{"compound": "tetragonal strontium titanate", "space_group": "I4/mcm", "system": "magnesium–vacancy complex (MgTi–VO), +1 charge state, total spin 1/2, on the oxygen site whose 4 Sr and 2 Ti neighbors are on average 2.49 Å away, approximate point group C1", "method": "PBEsol on HSE06 geometries", "remark": "this charge is never the stable one; some of the distortion may be the host's own", "total spin-up minus spin-down population of the Mg atoms [electrons]": 0.00, "total spin-up minus spin-down population of the O atoms [electrons]": 1.07, "total spin-up minus spin-down population of the Sr atoms [electrons]": -0.01, "total spin-up minus spin-down population of the Ti atoms [electrons]": -0.06}
{"compound": "interstitial Zn in amorphous SiOCN containing 11% H", "system": "+1 charge state, Fermi level at the middle of the gap, averaged over supercells using the most stable site in each", "method": "DD-PBE0 on r2SCAN geometries", "remark": "not checked against measurements; the glass is a bond-switching model", "solution energy relative to a free Zn atom [eV]": 0.68}
{"compound": "the reaction Rh(acac)(CO)2(g) + 1/2 CH3OH(g) → Rh(s) + Hacac(g) + 1/2 HCHO(g) + 2 CO(g)", "system": "Hacac: acetylacetone (enol), acac: acetylacetonate", "method": "optB88-vdW//rev-vdW-DF2", "remark": "this method missed its lab check, putting depositions too far uphill", "ΔE_rxn (electronic) [eV]": 1.69, "thermodynamic driving force as ΔG of reaction at 200 °C, each gas at 1 bar [eV]": 0.12, "thermodynamic driving force as ΔG of reaction at 300 °C, each gas at 1 bar [eV]": -0.17, "thermodynamic driving force as ΔG of reaction at 400 °C, each gas at 1 bar [eV]": -0.45}
{"compound": "Be-Si co-doped wurtzite GaN with 16.7% Be and 16.7% Si on the cation sites", "system": "fully relaxed, one Ga₃₂Be₈Si₈N₄₈ SQS, lowest unconstrained polarization switching pathway found for 48 f.u.", "method": "r²SCAN", "remark": "not checked against measurements", "ferroelectric switching energy barrier [meV per formula unit]": 98.7}
{"compound": "luzonite Ga0.75Al0.25As", "system": "bismuth substituting for aluminum, alloy with ordered site occupancies", "method": "G0W0 from r2SCAN + r2SCAN relaxation energies", "remark": "spin-orbit coupling matters here, and is left out; not converged with the cell's size; not checked against measurements", "(2+/1+) charge transition level above the VBM [eV]": 0.50, "(1+/0) charge transition level above the VBM [eV]": 0.97}
{"compound": "low-cristobalite SiO₂(101) (single-silanol coverage: 4.9 nm⁻²)", "system": "band of the Si-O stretch of OH bonded to Si (mixed with the bend of OH bonded to Si; one mode per cell) at the reacting site after the step O-Hf(OMe)3* → O-HfH(OMe)2* + H2C=O (earlier: Hf(OMe)4 monomer binds at O-H and loses OMe as MeOH), cell area 1.6 nm²", "method": "rev-vdW-DF2", "remark": "the product may have lower forms", "⟨d⟩ of the stretching bonds [Å]": 1.627}
{"compound": "clean monoclinic HfO₂(001) surface", "system": "intact adsorbed iPrOH, adsorption density 0.95 nm⁻²", "method": "r2SCAN on r2SCAN+rVV10 geometries", "remark": "the surface is metastable, as it has a lower form; at best metastable, as a reacted form is lower; a bond of the surface opens", "change in the vacuum energy level from the adsorbate-free to the adsorbate-covered surface [eV]": -0.74}
{"compound": "an extra Ni atom in amorphous sp²-bonded BN", "system": "charge +2, Fermi level at mid-gap, mean over cells' lowest sites", "method": "r²SCAN", "remark": "not checked against measurements; the glass is a bond-switching model; the glass settled further in some cells", "solution energy relative to bulk Ni [eV]": 2.53, "solution energy relative to a free Ni atom [eV]": -2.06}
{"compound": "gas-phase dissociative ionization e⁻ + MgCl(SMe) → MgCl + SMe⁺ (rearranged) + 2 e⁻", "method": "r2SCAN-D4//ωB97X-D3(BJ)", "remark": "not checked against measurements", "thermodynamic threshold energy at 0 K [eV]": 11.00}
{"compound": "amorphous-phase La₂Si₂O₇", "system": "reaction Si-O + HF → Si-F + H-O of one molecule with one Si-O bond, 1.63 Å Si–O bond, the one site taken for a low TS, attacked Si neighbours 4 O, leaving O neighbours 1 Si and 2 La, 94° and 133° to the bond, FS", "method": "r2SCAN+rVV10", "remark": "a learned potential made the glass; other bonds change too; the molecule splits at another bond first; the attacked bond doesn't fully break", "Bader charge on Si at the site of attack [e]": 3.25, "net Bader charge on the departing O [e]": -1.47, "net atomic charge of the molecule's F from Bader analysis [e]": -0.86, "QTAIM charge of the transferred H atom [e]": 0.65}
{"compound": "near-interface V_N, SiO₂ on the polar faces of GaN", "system": "5.9 Å into GaN from interface 2, N-face GaN (0001̄) / SiO₂, 4-fold Ga coordination", "method": "HSE06", "remark": "one site in one model; a metastable level; this method missed its lab check", "+2/+1 trap level above the GaN valence band edge [eV]": 0.45, "EC − Et (+2/+1, GaN) [eV]": 2.76, "+2/+1 trap level above the valence band edge of amorphous SiO₂ [eV]": 1.53, "separation between the amorphous SiO₂ conduction-band edge and the +2/+1 trap level, EC − Et [eV]": 5.94}
{"compound": "amorphous HfO2 on amorphous In3GaZn2O8", "system": "O vacancy with 2 Al in place of 2 Hf beside it (charge 0; 1.1 Å into the amorphous HfO2 from the interface; nearest its centre are O at 1.0 Å, Al at 1.4 Å and O at 1.4 Å) in a stack", "method": "PBEsol on HSE06 geometries", "remark": "atoms' shifts narrowly missed their lab check; one small model of the interface; includes a wider rearrangement of the stack; atoms move off their sites", "defect-induced O 1s XPS binding energy shift in the initial-state approximation for the one atom of the higher-valued of 2 types located 3.0 Å from the center of the defect [eV]": -0.22, "defect-induced O 1s core-level binding-energy shift without final-state effects, for an individual atom 3.1 Å from the defect centre [eV]": -0.19, "defect-induced Zn 2p core-level binding-energy shift without final-state effects, for an individual atom 3.4 Å from the defect centre [eV]": 0.94, "defect-induced O 1s core-level binding-energy shift without final-state effects, for an individual atom 3.5 Å from the defect centre [eV]": -0.55, "defect-induced O 1s core-level binding-energy shift without final-state effects, for an individual atom 3.7 Å from the defect centre [eV]": 0.53, "defect-induced Hf 4f core-level binding-energy shift without final-state effects, for an individual atom 3.7 Å from the defect centre [eV]": 0.00}
{"compound": "amorphous indium zinc oxide with an atomic In:Zn ratio of 2:1", "system": "O atom (bonded to 3 In; 3.09 Å from the defect) at interstitial H (charge -1; as H on metal; nearest metals In at 1.8 Å, In at 1.9 Å, Zn at 2.6 Å, In at 3.2 Å and Zn at 3.5 Å)", "method": "r²SCAN", "remark": "such values missed their lab check; a learned potential made the glass; usually not the lowest form at this charge", "oxygen-17 quadrupolar coupling C_Q [MHz]": 5.22, "electric field gradient asymmetry parameter": 0.60}
{"compound": "amorphous indium gallium oxide with an atomic In:Ga ratio of 3:1", "system": "Ga atom (bonded to 4 O; 3.50 Å from the defect) at interstitial H (charge -1; as a hydroxyl; nearest metals Ga at 2.3 Å, In at 2.6 Å, In at 2.8 Å, Ga at 3.0 Å and In at 3.3 Å)", "method": "LAK on r2SCAN geometries", "remark": "such values missed their lab check; a learned potential made the glass; the structure isn't a minimum in HSE06; it may ionize in a larger cell; metals trap two of the electrons, and in HSE06 such forms are almost never as stable as charge +1; includes a lasting rearrangement of the glass", "nuclear quadrupole coupling constant C_Q of ⁷¹Ga [MHz]": -11.4}
{"compound": "rock salt-type AlN:Ga,Gd (12.5% Ga, 12.5% Gd, relative to all cations)", "system": "fully relaxed Al₃₆Ga₆Gd₆N₄₈ supercell, one special quasi-random structure", "method": "r2SCAN+rVV10", "effective coordination number of nitrogen": 5.4, "average bond distance of N to its bonded neighbors [Å]": 2.070}
{"compound": "Ir(acac)3* → Ir(CH₃C(O)CC(CH₃)O)(acac)2* + H* step on iridium (111) bearing 3.7 adsorbed NH per nm²", "system": "1.61 nm² cell, acac: acetylacetonate", "method": "harmonic transition-state theory on r2SCAN+rVV10//rev-vdW-DF2", "remark": "the same calculation in rev-vdW-DF2 missed its lab check on clean surfaces' barriers; the layer has a lower arrangement that the search missed; the layer rearranges into a higher form than its reference, and a lower one may exist; the search may have missed a lower arrangement of the layer; may be too fast, as any rise to the separated fragments isn't counted", "log10 of the forward rate constant in s⁻¹ at 200 °C": 7.6, "log10 of the forward rate constant in s⁻¹ at 300 °C": 8.6, "log10 of the forward rate constant in s⁻¹ at 400 °C": 9.3}
{"compound": "α-Ga₂O₃:H (R-3c) with H_O on 2.08% of O sites, 1.3×10²¹ cm⁻³", "system": "neutral dopants on a regular lattice, r2SCAN cell of the dopant-free crystal, SOC off", "method": "r²SCAN", "remark": "not checked against measurements", "number of conduction electrons per impurity atom": 1}
{"compound": "In-Ga-Zn oxide (amorphous, 1:4:1 metal atomic ratio)", "system": "In atom (neighbours O at 2.02, 2.05, 2.10, 2.13 and 2.59 Å; nearest metal Ga at 3.15 Å; 7.07 Å from the defect) at an O vacancy holding one H (charge 0; as H on metal; the missing O was bonded to 1 In, 1 Ga and 1 Zn; nearest metals Zn at 2.3 Å, Ga at 2.4 Å, In at 2.6 Å, Ga at 2.9 Å and Zn at 3.1 Å)", "method": "r²SCAN", "remark": "not checked against measurements; a learned potential made the glass; this method's Ga and In couplings were 30 to 70% too small in two measured radicals; the isotropic part lacks core polarization; this form is never the stable one in HSE06", "¹¹⁵In isotropic hyperfine coupling constant [MHz]": 64.7, "smallest-magnitude principal value of the ¹¹⁵In hyperfine tensor [MHz]": 63.5, "intermediate-magnitude principal value of the ¹¹⁵In hyperfine tensor [MHz]": 63.9, "largest-magnitude principal value of the ¹¹⁵In hyperfine tensor [MHz]": 66.7}
{"compound": "Pt(111)/wz-AlN(0001)/Pt(111) heterostructure under short-circuit conditions", "system": "8 cation planes thick, fcc Pt strained to fit the film, single domain, with 1/3 O added for each outermost cation at its top interface, polarized away from the top interface", "method": "r2SCAN+rVV10", "remark": "not checked against measurements; an electrode reconstructed; an interface reacted; an electrode reconstructed in the reference capacitor", "top-interface n-type SBH change from its stoichiometric value [eV]": -0.16}
{"compound": "rutile tin dioxide", "space_group": "P4₂/mnm", "system": "aluminum–aluminum complex (AlSn–AlSn), charge 0, spin 1, about C1 symmetry, nucleus: O with 1 Al at 2.11 Å and 2 Sn at 2.23 to 2.26 Å, 2.78 Å from the atom with the most spin", "method": "PBEsol on HSE06 geometries", "remark": "not a gapped ground state in this method", "¹⁷O hyperfine coupling (Axx + Ayy + Azz)/3 [MHz]": -10.6, "A_dip(¹⁷O) (A∥ = A_iso + 2A_dip) [MHz]": -33.5, "oxygen-17 quadrupole coupling constant (QCC) [MHz]": -3.68, "Voronoi spin population of the atom [electrons]": 0.523}
{"compound": "Pca2₁ Hf₀.₅Zr₀.₅O₂ with Si on 6.25% and Ce on 6.25% of the cation sites", "system": "at zero stress, single quasirandom Hf₁₄Zr₁₄Si₂Ce₂O₆₄ supercell without domain walls, tensor axes: 1 long axis, 3 along P (P = 0 in fluorite)", "method": "PBEsol", "remark": "not checked against measurements", "piezoelectric charge coefficient (d33) [pm/V]": -4.0, "piezoelectric charge coefficient (d31) [pm/V]": -2.4, "piezoelectric charge coefficient (d32) [pm/V]": -4.1, "piezoelectric charge coefficient (d15) [pm/V]": -3.7, "piezoelectric charge coefficient (d24) [pm/V]": 12.1, "substrate-clamped piezoelectric response d33,f along c [pm/V]": -6.11}
{"compound": "reaction MoO2(acac)2* → MoO(acac)2* + O* on Mo(110) precovered with 4.6 O per nm²", "system": "1.75 nm² cell, acac: acetylacetonate", "method": "harmonic transition-state theory on r2SCAN+rVV10//rev-vdW-DF2", "remark": "the same calculation in rev-vdW-DF2 missed its lab check on clean surfaces' barriers; the barrier may be too high, as the path starts above the reactants' lowest state; the saddle has no imaginary mode on a rigid slab; may be too fast, as any rise to the separated fragments isn't counted", "log10 of the forward rate constant in s⁻¹ at 200 °C": 6.9, "log10 of the forward rate constant in s⁻¹ at 300 °C": 8.0, "log10 of the forward rate constant in s⁻¹ at 400 °C": 8.8, "log10 of the reactive sticking probability at 300 °C, assuming no blocking by the layer": 0.0}
{"compound": "Re", "space_group": "P63/mmc", "system": "free-standing 1.91 nm thick (10-10) film, 16 atomic layers, both faces Re-terminated and cut 0.80 Å above the next layer, 300 K, current along [1-210]", "method": "PBEsol + non-self-consistent spin-orbit coupling on rescaled r2SCAN geometries", "remark": "not checked against measurements", "G_ball/W (ΔEF = -0.2 eV) [G₀/nm]": 23.4, "G_ball/W (ΔEF = -0.1 eV) [G₀/nm]": 21.7, "G_ball/W (ΔEF = +0.1 eV) [G₀/nm]": 22.1, "G_ball/W (ΔEF = +0.2 eV) [G₀/nm]": 22.1}
{"compound": "SiH₂Cl on the Si-precovered (14.5 atoms nm⁻²), Si-terminated tetragonal WSi₂(112) surface", "system": "surface cell area 1.24 nm²", "method": "optB88-vdW//rev-vdW-DF2", "remark": "the same calculation in rev-vdW-DF2 missed its lab check on clean surfaces; the surface itself rearranges; the search may have missed a lower arrangement of the layer", "ΔE_form with SiH₄, HCl and H₂ gases as the energy reference [eV]": -2.20, "shift in adsorption energy vs. the clean surface (positive if weaker) [eV]": -0.44}